YHf2Al4 (#139), -0.8% biaxial strain in the (001) plane / DFT-PBEsol / density of states within about 0.2 eV of the Fermi energy: 0.787 states/eV per atom / total energy per atom referenced to zero strain: 1.642 meV per atom / average in-plane stress (σxx + σyy)/2 (tensile > 0): -1.658 GPa
Ta2WN3 (P3), -1.5% biaxial strain in the (0001) plane / DFT-PBEsol / volume per atom: 10.9 Å³ per atom
ordered MgS0.25Se0.5Te0.25 (#21), C222 order / BLYP (remark: doubtful: it includes the strain energy of another functional's geometry) / formation enthalpy: -1.39 eV atom⁻¹
C6H6N2O4S (#9), at 3 GPa / GLLB-SC (remark: doubtful) / harmonic average of the effective mass of holes over crystal directions: 2.475 m0
Nb2GaC MAX phase (P63/mmc), -0.5% uniaxial strain along [0001] / DFT (LDA) / calculated band gap Eg: 0.00 eV
Sc4SbTe4 (#12), +1% uniaxial strain along [001] / DFT-r2SCAN / unit-cell edge length a: 13.83 Å / unit cell dimension b: 4.130 Å / c: 10.29 Å / density ρ: 5.321 g cm⁻³ / mean NN distance: 2.918 Å / smallest first-neighbour distance of tellurium: 2.908 Å
HfTiVS6 (#149) / sX-LDA / calculated band gap Eg: 0.00 eV
ordered InAs0.25Sb0.75 (#38) / PET-OMat-S (machine-learned potential) / volume per atom: 34.8 Å³ per atom
YCo (#63) / DFT-r2SCAN / density of states within about 0.2 eV of the Fermi energy: 0.993 states/eV per atom / average Fermi velocity: 1.815 10⁵ m/s / Hill-averaged shear modulus GH: 25.31 GPa / Young's modulus (Voigt–Reuss–Hill average): 68.42 GPa / ν_VRH: 0.352 / aggregate compressional wave velocity VP: 4.261 km s⁻¹
Mn4Rh4Ir3PtSi4 (#215) / DFT (LDA) / density of states within about 0.4 eV of the Fermi energy: 0.722 states/eV per atom / DOS spin polarization near EF: -25.44 % / maximum local spin moment: 3.442 Bohr magnetons
RhPdAs (#129), +1.6% uniaxial strain along [100], other dimensions held / DFT-r2SCAN / calculated band gap Eg: 0.00 eV
Ti2Nb2MoNi (P4mm), -3% biaxial strain in the (110) plane / SevenNet-l3i5 (machine-learned potential) / total energy per atom referenced to zero strain: 13.21 meV per atom / average in-plane stress (σxx + σyy)/2 (tensile > 0): -4.659 GPa
Rb2KCrI6 (P-3m1) / PBEsol+DMFT / largest paramagnetic-state d-shell local moment at long times: 3.396 Bohr magnetons / largest instantaneous d-shell magnetic moment: 3.574 Bohr magnetons
BaCdCu4O6 (Pmm2) / DFT-PBEsol / volume per atom: 13.3 Å³ per atom
Hf4FeGa (P4/mcc) / DFT-r2SCAN / density of states within about 0.4 eV of the Fermi energy: 0.955 states/eV per atom
TiAlO3 (#148) / DFT-r2SCAN / unit-cell edge length a: 4.897 Å / c: 13.78 Å / density ρ: 4.278 g cm⁻³ / mean NN distance: 1.886 Å
Ti4ZnSiC2 (#187) / PET-OMat-S (machine-learned potential) / Hill-averaged shear modulus GH: 86.14 GPa / Young's modulus (Voigt–Reuss–Hill average): 213.2 GPa / C11: 271.5 GPa / C12: 86.04 GPa / C13: 63.19 GPa / C33: 254.5 GPa
C16H20S2 (P-1), at 4 GPa / DSH / calculated smallest direct gap: 4.116 eV
ordered Cd0.5Mg0.5S0.25Se0.75 (#156) / PET-OMAD-S (machine-learned potential) / formation enthalpy: -0.91 eV atom⁻¹
ordered WPbS2.5Se1.5 (#156), at 1 GPa / rev-vdW-DF2 (remark: doubtful: this method may have relaxed the cell to another structure than the given one) / density of states within about 0.4 eV of the Fermi energy: 0.545 states/eV per atom
CuPN2 (#122) / DFT-HSE06 / volume per atom: 9.6 Å³ per atom
V3Fe4 (#139) / MACE-MPA-0 (machine-learned potential) (remark: without LO-TO splitting) / highest optical phonon frequency at Γ: 262 cm^-1
Mn2ZrCSi (#63), spins alternating (100) planes / DFT-r2SCAN / density of states within about 0.4 eV of the Fermi energy: 0.652 states/eV per atom / maximum local spin moment: 2.067 Bohr magnetons / energy relative to the FM-initialized state: 86.81 meV per Mn atom
Sr2MnO3 (#15), -2% biaxial strain in the (001) plane / DFT-PBEsol (remark: not the ground state) / volume per atom: 14.9 Å³ per atom
ZnS (Cmcm) / rev-vdW-DF2 (remark: doubtful: the gap is so narrow that the bands may be inverted) / harmonic average of the effective mass of holes over crystal directions: 0.423 m0; vs experiment: ZnS (phase not stated): hole mass = 0.58 m_e (300 K, zincblende and wurtzite not distinguished)
delafossite YCuO2 (R-3m), +2% biaxial strain in the (0001) plane / PET-OMAD-S+D3(BJ) (machine-learned potential) / volume per atom: 15.2 Å³ per atom
Sc2NbVO8 (Amm2) / DFT-r2SCAN / CBM effective mass: 1.52 m0
Ti6ZnSn (#123), -2% uniaxial strain along [001] / MACE-MPA-0 (machine-learned potential) / total energy per atom referenced to zero strain: 0.808 meV per atom / tension-positive uniaxial stress: -0.730 GPa
YPdGeSi (#63), +1.5% biaxial strain in the (010) plane, other dimensions held / DFT-PBEsol / density of states within about 0.2 eV of the Fermi energy: 0.323 states/eV per atom / total energy per atom referenced to zero strain: 5.087 meV per atom / average in-plane stress (σxx + σyy)/2 (tensile > 0): 3.050 GPa
ordered In0.4Ga0.4Al0.2Sb (#20), +1% biaxial strain in the (001) plane / DFT-PBEsol / volume per atom: 31.3 Å³ per atom
Ca3SO6 (#148), on the lattice of Ca3SeO6 / DFT-r2SCAN (remark: doubtful) / harmonic average of the effective mass of holes over crystal directions: 2.609 m0
TaSn2PtS8 (P2/m), +0.5% biaxial strain in the (001) plane / r2SCAN+rVV10 / volume per atom: 21.6 Å³ per atom